{"compound": "aqueous [MoO2F2(OH)]⁻", "system": "distorted trigonal bipyramidal, singlet", "method": "ωB97M-V/SMD//B3LYP-D4 with no outer waters", "WBI_min(Mo–F)": 0.49, "largest Wiberg index of any bond between molybdenum and fluorine": 0.52, "smallest Wiberg bond order between Mo and an oxo ligand": 1.68, "maximum Mo–O(oxo) Wiberg bond index (WBI)": 1.71, "Mo–hydroxido Wiberg BO": 0.73}